Calculated properties

monoclinic HfO2 [P2_1/c, monoclinic], complex formed by an In-for-Hf substitution and the O vacancy, in its lowest form at each charge
functional: r2SCAN
remark: not checked against measurements
lowest principal value of the elastic dipole (positive if it expands the crystal) (charge -1, Fermi level at the valence band top): 0.0 eV
middle principal value of the elastic dipole (positive if it expands the crystal) (charge -1, Fermi level at the valence band top): 1.4 eV
highest principal value of the elastic dipole (positive if it expands the crystal) (charge -1, Fermi level at the valence band top): 3.1 eV

cubic Y2O3 [Ia-3], Ge on Y's site next to a vacancy of O, in its lowest form at each charge
functional: DD-r²SCAN
remark: not checked against measurements
lowest principal value of the elastic dipole (positive if it expands the crystal) (charge +3, Fermi level at the valence band top): -11.5 eV
middle principal value of the elastic dipole (positive if it expands the crystal) (charge +3, Fermi level at the valence band top): -7.3 eV
highest principal value of the elastic dipole (positive if it expands the crystal) (charge +3, Fermi level at the valence band top): -3.1 eV

zinc-blende CdTe [F-43m, cubic], complex formed by an As-for-Te substitution and the H interstitial, in its lowest form at each charge
functional: r2SCAN
remark: not checked against measurements
lowest principal value of the elastic dipole (positive if it expands the crystal) (charge 0): 0.0 eV
middle principal value of the elastic dipole (positive if it expands the crystal) (charge 0): 0.0 eV
highest principal value of the elastic dipole (positive if it expands the crystal) (charge 0): 0.6 eV

BN [F-43m, cubic], complex formed by a Mg-for-B substitution and a Si-for-B substitution, in its lowest form at each charge
functional: r2SCAN
remark: not checked against measurements
lowest principal value of the elastic dipole (positive if it expands the crystal) (charge 0): 37.2 eV
middle principal value of the elastic dipole (positive if it expands the crystal) (charge 0): 41.4 eV
highest principal value of the elastic dipole (positive if it expands the crystal) (charge 0): 43.8 eV

wurtzite ZnO [P63mc], Cu on Zn's site next to Sn on Zn's site, in its lowest form at each charge
functional: DD-r²SCAN
remark: not checked against measurements
lowest principal value of the elastic dipole (positive if it expands the crystal) (charge +2, Fermi level at the valence band top): 9.2 eV
middle principal value of the elastic dipole (positive if it expands the crystal) (charge +2, Fermi level at the valence band top): 12.1 eV
highest principal value of the elastic dipole (positive if it expands the crystal) (charge +2, Fermi level at the valence band top): 13.2 eV

bixbyite In2O3 [Ia-3, cubic], complex formed by a Zn-for-In substitution and the H interstitial, in its lowest form at each charge
functional: DD-r²SCAN
remark: the supercell may bias an open shell's anisotropy; not checked against measurements
lowest principal value of the elastic dipole (positive if it expands the crystal) (charge +1, Fermi level at the valence band top): -1.5 eV
middle principal value of the elastic dipole (positive if it expands the crystal) (charge +1, Fermi level at the valence band top): 0.3 eV
highest principal value of the elastic dipole (positive if it expands the crystal) (charge +1, Fermi level at the valence band top): 3.3 eV

tetragonal GeO2, Ti interstitial, in the lowest form on its migration path
functional: PBEsol
remark: not checked against measurements
lowest principal value of the elastic dipole (positive if it expands the crystal) (charge +2, Fermi level at the valence band top): 29.9 eV
middle principal value of the elastic dipole (positive if it expands the crystal) (charge +2, Fermi level at the valence band top): 42.2 eV
highest principal value of the elastic dipole (positive if it expands the crystal) (charge +2, Fermi level at the valence band top): 42.7 eV

ZrHfO4 [Pc, monoclinic], complex formed by a Sr-for-Hf substitution and the H interstitial, an ordered alloy, in its lowest form at each charge
functional: DD-r²SCAN
remark: not checked against measurements
lowest principal value of the elastic dipole (positive if it expands the crystal) (charge -3, Fermi level at the valence band top): 14.2 eV
middle principal value of the elastic dipole (positive if it expands the crystal) (charge -3, Fermi level at the valence band top): 23.1 eV
highest principal value of the elastic dipole (positive if it expands the crystal) (charge -3, Fermi level at the valence band top): 36.8 eV

rutile SnO2 [P42/mnm], Nb on Sn's site next to Zn on Sn's site, in its lowest form at each charge
functional: HSE06
remark: not checked against measurements
lowest principal value of the elastic dipole (positive if it expands the crystal) (charge -1, Fermi level at the valence band top): -2.4 eV
middle principal value of the elastic dipole (positive if it expands the crystal) (charge -1, Fermi level at the valence band top): -1.6 eV
highest principal value of the elastic dipole (positive if it expands the crystal) (charge -1, Fermi level at the valence band top): 2.4 eV

beta-Ga2O3, complex formed by a F-for-O substitution and a Zn-for-Ga substitution, in its lowest form at each charge
functional: HSEsol
remark: the supercell may bias an open shell's anisotropy; not checked against measurements
lowest principal value of the elastic dipole (positive if it expands the crystal) (charge +1, Fermi level at the valence band top): 1.4 eV
middle principal value of the elastic dipole (positive if it expands the crystal) (charge +1, Fermi level at the valence band top): 6.7 eV
highest principal value of the elastic dipole (positive if it expands the crystal) (charge +1, Fermi level at the valence band top): 7.2 eV

beta-Si3N4, complex formed by a Ti-for-Si substitution and the N vacancy, in its lowest form at each charge
functional: HSE06
remark: not checked against measurements
lowest principal value of the elastic dipole (positive if it expands the crystal) (charge -1, Fermi level at the valence band top): -0.4 eV
middle principal value of the elastic dipole (positive if it expands the crystal) (charge -1, Fermi level at the valence band top): 6.2 eV
highest principal value of the elastic dipole (positive if it expands the crystal) (charge -1, Fermi level at the valence band top): 9.3 eV

zinc-blende ZnSe, Cu-for-Zn substitution, in its lowest form at each charge
functional: DD-r²SCAN
remark: not checked against measurements
lowest principal value of the elastic dipole (positive if it expands the crystal) (charge 0): -3.5 eV
middle principal value of the elastic dipole (positive if it expands the crystal) (charge 0): -0.3 eV
highest principal value of the elastic dipole (positive if it expands the crystal) (charge 0): -0.3 eV